Calculated properties

With harmonic transition-state theory on r2SCAN+rVV10//rev-vdW-DF2, we obtain for the reaction CCHC(C)CH(C)O* → CCHC(C)CHO* + C* on Ru(10-11) (remark: the same calculation in rev-vdW-DF2 missed its lab check on barriers) a log10 of the rate constant of the forward reaction in s⁻¹ at 200 °C of 8.4, a log10 of the rate constant of the forward reaction in s⁻¹ at 300 °C of 9.3, a log10 of the rate constant of the forward reaction in s⁻¹ at 400 °C of 9.9 and a log10(k_rev/s⁻¹) at 300 °C, per site at unit coverages of -2.1.
With r2SCAN+rVV10, we obtain for the band of the bend of CH bonded to two C (mixed with the bend of OH bonded to two Al and Hf; the 5th highest in wavenumber of 7 such; one mode per cell) at the reacting site after the step O-H* + Hf(MeCp)2Me(OMe) → O-Hf(MeCp)2(OMe)* + CH4 on OH-terminated α-Al2O3(0001) with 15.3 bridging OH nm⁻² (1.4 nm² cell) (remark: not checked against measurements; the product may have lower forms) an infrared intensity per cell for polarization perpendicular to the surface of 3.0 km/mol.
With rev-vdW-DF2//r2SCAN+rVV10, we obtain for the reaction O-H* + Ru(EtCp)2 → O-Ru(EtCp)* + EtCpH (Ru(EtCp)2 = bis(ethylcyclopentadienyl)ruthenium) at a full inhibitor layer of methanesulfonic acid (bound by MeSO3H + OH* → CH3SO3* + H2O; 3.4 per nm²), less one molecule per cell, on amorphous SiO2 surface bearing 4.1 OH groups per nm² (1.45 nm² cell) (remark: not checked against measurements; one patch of a glass that a learned potential made; the slab has a lower form) a reaction energy from the separated reactants to the adsorbed products of 1.16 eV and a reaction energy to the fully separated products, referenced to the separated reactants of 1.76 eV.
With RPBE on rescaled r2SCAN geometries, we obtain for O at a vacancy trap site in elemental silver (Fm-3m, #225) (remark: not checked against measurements) a log₁₀(N_vac/N_host) for a trapped O fraction of 0.5 at T = 100 °C of -5.5, a log₁₀(N_vac/N_host) for a trapped O fraction of 0.5 at T = 400 °C of -3.6 and a log₁₀(N_vac/N_host) for a trapped O fraction of 0.5 at T = 800 °C of -2.8.